Computed values

With transition-state theory on r2SCAN+rVV10 (no better than guessing on published processes), we obtain for the initial uptake of (cyclopentadienyl)trimethoxohafnium with no inhibitor on Cu with native oxide, represented by Cu$_2$O(100) bearing 5.6 bridging OH/nm², compared to a-SiO$_2$ bearing 4.1 OH/nm² (precursor at 10 Pa) (remark: this method missed its lab check on sticking probabilities; first steps on ideal surfaces, not a film's selectivity; one patch of a glass that a learned potential made; the slab has a lower form; this approach missed its lab check on selectivity) an orders of magnitude in uptake-rate ratio, oxidized Cu over SiO$_2$, at 150 °C of 0.0, an orders of magnitude in uptake-rate ratio, oxidized Cu over SiO$_2$, at 250 °C of 0.0 and an orders of magnitude in uptake-rate ratio, oxidized Cu over SiO$_2$, at 350 °C of 0.5.